DFT results

According to r²SCAN+rVV10, the reaction BH3 → BH2* + H* (dissociative adsorption) on pristine Cu(111) surface (0.88 nm² cell) (remark: not checked against measurements) has a ΔE_ads before reaction (negative if bound) of -1.69 eV, a reaction energy relative to the separated reactants of -1.25 eV and an energy change from the separated reactants to the product, at the best site located of -1.33 eV. According to HSE06, a Mn substitutional on Hf in HfZrO4 (HZO) [Pc] (polar orthorhombic phase, Hf and Zr in alternate (001) planes, charge -1, spin 2, about C1 symmetry, nucleus: O with 2 Zr at 2.07 to 2.17 Å, 1 Hf at 2.15 Å and 1 Mn at 2.44 Å, 2.44 Å from the atom with the most spin) has an isotropic ¹⁷O hyperfine constant A_iso of -6.50 MHz, a ¹⁷O anisotropic HFCC A_aniso (A∥ = A_iso + 2A_aniso) of -1.71 MHz, a ¹⁷O NQCC of -1.63 MHz, an EFG asymmetry (V_xx − V_yy)/V_zz of 0.77, a net spin within the atom's Voronoi cell of 0.036 electrons and an integrated s spin density inside the atomic PAW sphere of 0.003 electrons. At the r2SCAN level, interstitial O next to a B substitutional on Ge in zincblende SiGe (an ordered alloy, charge -1, Cs symmetry, local vibrational mode: the 3rd highest of 11, an asymmetric Si-B-Si stretch) shows a Δω_harm (¹¹B→¹⁰B at defect B) of 23.5 cm⁻¹. At the r²SCAN+rVV10 + transition-state theory with a kT/h prefactor level, a silicon dangling bond backed by two Si and one Ge near the interface of HfO2/SiO2 on Si0.75Ge0.25(001) biaxially strained to Si (0.4 Å into the Si0.75Ge0.25 from interface 1, the upper (001) face of Si0.75Ge0.25 against SiO2, total charge 0, reaction: Si• + NH3 → Si-NH2 + H) (remark: one path at one site in one model; the bonds that change differ from those named; the released atom ends up bonded, not free; not checked against measurements) shows a lg(k_f/s⁻¹), ZPE-corrected, at 125 °C of -1.6 and a lg(k_f/s⁻¹), ZPE-corrected, at 400 °C of 4.6. At the r²SCAN+rVV10 level, a surface Zr atom (bonded to 6 O and H, and to C of the adsorbate; 1.5 Å below the adsorbate-free surface's top heavy atom) beside intact adsorbed Zr(NEtMe)4 on pristine (-111) facet of m-ZrO2 (coverage 0.75 per nm²) shows a distance from Zr to its nearest bonded O neighbour of 2.07 Å, a d_max(Zr–O) of 2.15 Å, a Zr–H bond length of 2.29 Å and an interatomic distance of the Zr-C bond (substrate to adsorbate) of 2.91 Å. According to PBEsol on r²SCAN geometries, a Hf substitutional on Al in trigonal Ni2Al3 [P-3m1] (the lowest of the inequivalent sites, rich limits set by the pure elements or spontaneous vacancies, ignoring other compounds) (remark: not checked against measurements) has a dissolution energy of Hf from bulk Hf (Ni-rich) of -0.04 eV and a dissolution energy of Hf from bulk Hf (Al-rich) of 1.00 eV. At the r²SCAN+rVV10 level, the etch reaction PdCl2(s) + 2 PMe3(g) → PdCl2(PMe3)2(g) of PdCl2 bulk phase [Pnnm] shows a ΔE_rxn per atom removed (overall reaction) of -2.23 eV. According to r2SCAN, an In atom (bonded to 6 O; 3.63 Å from the defect) at an O vacancy holding two H (charge 0; as two H on metals; the missing O was bonded to 1 In, 1 Ga and 1 Zn; nearest metals Ga at 1.7 Å, Zn at 2.0 Å, In at 2.6 Å, Zn at 3.0 Å and In at 3.6 Å) in amorphous InGaZnO4 of low density (5.24 g/cm³) (remark: such values missed their lab check, which had only other elements; a learned potential made the glass; includes a lasting rearrangement of the glass) has a ¹¹⁵In NQCC (C_Q) of 194 MHz and an electric-field-gradient (EFG) asymmetry η of 0.52. According to HSE06, a Si dangling bond (backed by two Si and one Ge) near the interface of SiO2 on Si0.5Ge0.5(001) strained to Si (0.8 Å into the Si0.5Ge0.5 from interface 2, total charge 0, reaction: Si• + HCl → Si-Cl + H) (remark: one path at one site in one model; the released atom ends up bonded, not free; not checked against measurements) has an energy of reaction (final minus initial state) of -0.94 eV. According to r²SCAN+rVV10, the reaction C2H5* + H* → C2H6(g) (recombinative desorption) at two top atoms that face each other across a trough (In-C2H5 and As-H) on otherwise adsorbate-free InAs(110) surface (1.57 nm² cell) (remark: this method missed its lab check on barriers) has an activation energy of 0.84 eV and a reverse activation energy from the adsorbed products of 1.93 eV. According to r²SCAN-D4/SMD//B3LYP-D4, breaking of the Hf–O bond of cluster Hf(OH)3–OZr(OH)3 (model of doped or mixed HfO2) by HF with H3O⁺ in water (3 further explicit waters, etchant at 1 mol/L, its parts already together, a second alternative to the lowest path found, a path on which the metal first binds the new group) (remark: this method missed its lab check; the metal has fewer neighbors than in many solids, so may react far more easily than its film; the metal may hold too few waters; ωB97M-V's barriers on metals are below measured ones; forms with a further bridge, which can be much lower, were left out) has a largest free energy barrier at 25 °C measured from the reactants or any preceding minimum of 55.9 kJ mol⁻¹. At the DD-PBE0 on HSE06 geometries level, a Zr substitutional on Hf next to an Y substitutional on Hf in monoclinic hafnium oxide [P21/c] (charge 0, spin 1/2, about C1 symmetry, nucleus: Y with 7 O at 2.16 to 2.37 Å, part of the defect, 2.37 Å from the atom with the most spin) (remark: the isotropic part lacks core polarization) shows a ⁸⁹Y isotropic hyperfine coupling constant of 2.67 MHz and a ⁸⁹Y dipolar hyperfine coupling constant T (A∥ = A_iso + 2T) of -0.14 MHz. At the r²SCAN+rVV10//rev-vdW-DF2 level, SiCl4 on Ni/Si-terminated NiSi(111) in the presence of preadsorbed chlorine (6.9 × 10¹⁴ atoms/cm²) (1.16 nm² cell) (remark: the same calculation in rev-vdW-DF2 missed its lab check on clean surfaces) shows an E_ads (negative if bound) of -0.40 eV and an adsorption energy relative to that on the clean surface (positive = destabilized) of 0.04 eV. According to DD-PBE0, interstitial O at the Σ5 (310)[001] symmetric tilt grain boundary in diamond-cubic Si (charge 0, one solute atom per 0.94 nm²) (remark: not checked against measurements) has a min E_seg vs. interstitial solute in bulk Si (E_seg < 0: segregation favored) of -0.53 eV. According to optB88-vdW on rev-vdW-DF2 geometries, an ordered monolayer of the carboxylic acid C12H22O2 (R-COOH → RCOO* + ½ H2, R = undec-10-enyl) on bare Au(111) (5.49 molecules per nm², 2 per cell) (remark: this kind of calculation missed its lab check; such changes were mostly too negative; noisy by about 0.05 eV; without the herringbone reconstruction) has a work function shift ΔΦ on coating of -0.61 eV. According to HSE06 ΔSCF on r²SCAN+rVV10 geometries, a surface Al atom (bonded to 4 O, and to N of the adsorbate; 1.7 Å below the adsorbate-free surface's top heavy atom) beside intact adsorbed Mo(NtBu)2(NMe2)2 on amorphous Al2O3 bearing 7.2 OH groups per square nanometer (coverage 0.45 per nm²) (remark: its lab check passed, but had no case like this; one small patch, and a learned potential made the glass; the surface is metastable, as it has a lower form; its calibration, in a metal, may not carry over; at best metastable, as a reacted form is lower; a bond of the surface opens) has a BE(Al 2p3/2) relative to E_vac of the surface prior to adsorption (single-line experimental calibration) of 79.55 eV. At the ωB97M-V//ωB97X-D3(BJ) level, the exchange reaction Ga(C2H5)3(g) + Al(CH3)3(g) → Ga(C2H5)2(CH3)(g) + Al(C2H5)(CH3)2(g) (remark: not checked against measurements) shows a ΔG of reaction at 100 °C and 1 bar of -5.6 kJ mol⁻¹, a ΔG of reaction at 200 °C and 1 bar of -8.0 kJ mol⁻¹, a ΔG of reaction at 300 °C and 1 bar of -10.3 kJ mol⁻¹ and a ΔG of reaction at 400 °C and 1 bar of -12.7 kJ mol⁻¹. At the PBEsol on rescaled r²SCAN geometries level, a free-standing 1.05 nm thick (001) film of Ni2Si [Pnma] (18 atomic layers, both faces Ni-terminated and cut 0.64 Å above the next Si layer, 300 K, current along [010]) (remark: not checked against measurements) shows a width-normalized ballistic conductance of 7.40 G₀/nm, a Sharvin conductance per unit area of 0.546 ×10¹⁵ S/m², a bulk-normalized ballistic conductance per area of 0.827 and a (σ/τ)/(σ/τ)_bulk at equal constant τ of 0.640. According to HSE06, Be on C's site in 4H-SiC [P63mc] (4H polytype, charge +3, spin 1/2, on the quasi-cubic site of C, about C1 symmetry, nucleus: Be with 3 C at 1.83 to 1.84 Å and 6 Si at 2.24 to 2.37 Å, part of the defect, 3.9 Å from the atom with the most spin) has a ⁹Be Fermi contact parameter of -12.6 MHz, a ⁹Be anisotropic hyperfine parameter b (A∥ = a + 2b) of -1.73 MHz, a ⁹Be quadrupole coupling constant of -0.25 MHz, a net spin within the atom's Voronoi cell of 0.101 electrons, an integrated s spin density inside the atomic PAW sphere of 0.009 electrons and a l = 1 component of the spin population in the atom's PAW sphere of 0.034 electrons. According to r²SCAN+rVV10, the reaction Ga(C2H5)2* → GaC2H5* + H* + C2H4(g) (β-hydride elimination; the group's β H atom goes to a surface As atom that is two bonds from its site) at a threefold atom at the trench's edge and the dimer atom that it bears (Ga-H and As-Ga(C2H5)2) on β2 phase of the otherwise clean GaAs(001)-(2×4) surface (2.55 nm² cell) (remark: not checked against measurements) has a ΔE‡ (from the start of the path) of 2.28 eV, a reverse activation energy from the adsorbed products of 0.45 eV and an energetic span of the reaction path, desorption included (largest rise from any state to a later one) of 2.31 eV. According to r²SCAN+rVV10, the Ir(001)/P4mm-PbTiO3(001)/Ir(001) junction in short circuit (16 cation planes thick, ending in TiO2 below and PbO above, fcc Ir strained to fit the film, abrupt single-domain model, polarized toward the top interface, planes counted from the interface that the polarization points away from) (remark: not checked against measurements) has an out-of-plane polar offset Δz(cation–anion) at cation plane 1 of 0.32 Å, an out-of-plane polar offset Δz(cation–anion) at cation plane 2 of 0.51 Å, an out-of-plane polar offset Δz(cation–anion) at cation plane 3 of 0.36 Å, an out-of-plane polar offset Δz(cation–anion) at cation plane 4 of 0.51 Å, an out-of-plane polar offset Δz(cation–anion) at cation plane 5 of 0.36 Å and an out-of-plane polar offset Δz(cation–anion) at cation plane 6 of 0.51 Å. According to r²SCAN+rVV10, a C atom (in C5H7O2; bonded to 3 H and C; one of 2 alike) of the adsorbed product of the step Cu(acac)2 → Cu(acac)* + acac* on bare Rh(111) surface (coverage 1.01 per nm²) (remark: the product may have lower forms) has a distance from C to its nearest bonded H neighbour of 1.09 Å, a d_max(C–H) of 1.10 Å, a C–C bond length of 1.51 Å and a height z (z = 0 at the top heavy atom of the adsorbate-free surface) of 3.1 Å. According to PBEsol, Co on a Ru site at the Σ9 (221)[1-10] symmetric tilt grain boundary of CsCl-structured RuAl (one solute atom per 0.80 nm²) (remark: not checked against measurements; the fracture surfaces are metastable) has a change in Griffith work of interfacial separation per solute atom (Rice-Wang, negative if embrittling), solute at the energetically preferred site on either fracture surface of -0.85 eV. At the HSE06 level, interstitial C near the interface of nitrided SiO2 on 4H-SiC(11-20) (0.9 Å into the 4H-SiC from interface 2, bonded to 1 C + 2 Si at charge +2, bonded to 4 Si at charge -2) (remark: one site in one model; the defect moves or rebonds away from this site; this method missed its lab check) shows a C-13 Fermi-contact coupling constant of the atom with the highest spin density, charge state -1 of 50.3 MHz.